Li2CuP4O12 in P-1, no. 2 / DFT-r2SCAN / magnetic moment per atom 0.05 μB per atom
NiGe in P6/mmm, no. 191 / DFT-r2SCAN / lightness (L*) 79 / colour parameter a* 1 / b* (CIELAB color) 14 / C* value in CIELAB color space 14
Ba2MnScTe5 in Cmc2_1, no. 36 / r2SCAN+rVV10 / 5s orbital population per Te atom (occupied states) 1.8 / mean energy of the filled tellurium 5s states measured from the Fermi level -10.27 eV / 5p orbital population per Te atom (occupied states) 5.0 / mean energy of the filled tellurium 5p states measured from the Fermi level -1.82 eV
W3Ni2N in P4132 / DFT-r2SCAN / Fermi-level density of states 0.39 per eV per atom
Ir(SH)S in P21/m / r2SCAN+rVV10 / density of states effective mass of holes 3.6 m_0 / effective density of states for holes at T = 300 K 1.7e+20 per cm³ / energy spacing of the two uppermost valence bands 0.35 eV
C15H14N4O4 in P-1 / r2SCAN+rVV10 shifted to the HSE06 gap / theoretical absorption onset relative to the band gap 0.04 eV / threshold energy for direct absorption of 10 per micrometer 2.92 eV / optical absorption coefficient for vertical transitions at a wavelength of 589 nm 0.00 per μm / theoretical maximum power conversion efficiency of a 0.5 μm thick solar cell from direct absorption 10.2 %
Sc3PtAl3Ge2 in P-62m, no. 189 / DFT-r2SCAN / unscreened Drude ħω_p 3.14 eV / minimum Drude plasma frequency over polarization directions 2.68 eV / lowest bulk plasmon energy 16.25 eV / solar absorptance of an opaque sample 50 % / T_lum (film thickness 10 nm) 20 % / hyperbolic bandwidth 0.00 eV
La8Ni2Rh in C2/m, no. 12 / DFT-r2SCAN / E_f -0.26 eV/atom
Zr5AuZn4 in P4/mmm, no. 123 / DFT-r2SCAN / plasma energy 2.43 eV / RMS Fermi velocity 3.44 ×10⁵ m/s / figure of merit ρ0λ 30.4 ×10⁻¹⁶ Ω m² / lowest free-carrier plasma energy 1.47 eV / Drude plasma energy (maximum over directions) 2.79 eV / product of bulk resistivity and mean free path (ρ0λ) along the optimal axis 23.6 ×10⁻¹⁶ Ω m²
Li2PbHgBr6 in R3, no. 146 / r2SCAN+rVV10 / energy above the ground-state hull 43 meV atom⁻¹ / atomization energy per atom 2.73 eV/atom / mass per unit volume 5.46 g/cm3 / heat of formation with spin-orbit effects included -1.098 eV/atom
InNb4O5F in P4/mmm, no. 123 / DFT-HSE06 / theoretical bandgap energy 0.00 eV
BaLaMnTe4 in P2_1/m, no. 11 / r2SCAN+rVV10 / bulk modulus B 36 GPa
LaMgPt2 in R-3m, no. 166 / DFT-r2SCAN / density of states at the Fermi level with spin-orbit coupling 0.33 per eV per atom / E_coh (SOC) 4.97 eV/atom
Rb3TlNp2Se6 in C2/m, no. 12 / r2SCAN+rVV10 / theoretical lowest direct bandgap 0.76 eV / theoretical SOC-corrected band gap 0.44 eV
Mg3Rh4Ga in P4/mmm, no. 123 / DFT-r2SCAN / interband ε2 at 3 eV 10 / interband ε2 at 5 eV 4.9
FrInTe in Cmcm, no. 63 / r2SCAN+rVV10 / mean energy of the filled tellurium 5p states measured from the Fermi level -2.43 eV
In2BiTe in Cmcm, no. 63 / r2SCAN+rVV10 / average volume of indium atoms by Bader partitioning 25.7 Å^3 / average volume of bismuth atoms by Bader partitioning 36.5 Å^3 / average volume of tellurium atoms by Bader partitioning 42.3 Å^3
Cr2MoSiO6 in P1 / r2SCAN+U / VBM offset between the two spin channels 2.02 eV / CBM offset between the two spin channels 0.71 eV
CePd5Ge3 in Pnma / DFT-r2SCAN / E_f -0.72 eV/atom
Zr3Ta4 in I4/mmm, no. 139 / DFT-r2SCAN / volume per atom 20.2 Å³/atom
(O2)Zn2F6 in P2/c, no. 13 / r2SCAN+rVV10 / transport spin polarization Pt 100 %
La4Pd3Ag in Pmm2 / DFT-r2SCAN / C44 23.1 GPa / C55 11.2 GPa / C66 18.7 GPa
RuPt2Sn4 in R-3m / DFT-r2SCAN / unscreened Drude ħω_p 5.20 eV / minimum Drude plasma frequency over polarization directions 3.73 eV / lowest bulk plasmon energy 15.05 eV / solar absorptance of an opaque sample 42 % / T_lum (film thickness 10 nm) 25 % / hyperbolic bandwidth 0.00 eV
ordered Sr0.75Ca0.25HfO3 in Pm, no. 6 / DFT-r2SCAN / energy spacing of the two uppermost valence bands 0.00 eV